{"formula": "ordered W0.8Mo0.2 (010)", "sg": "Fmmm", "case": "9.0-Å-thick slab", "xc": "revPBE", "work function [eV]": 4.42}
{"formula": "BiSbTe3", "sg": "P2/m", "xc": "HSE06@PBE", "computed band gap [eV]": 0.45}